Calculated properties

r2SCAN predicts that CuAgAu₄ [C2/m, monoclinic] has a lightness (L*) of 84, an a* coordinate in CIELAB color space of 6, a b* of 17 and a C*_ab of 19.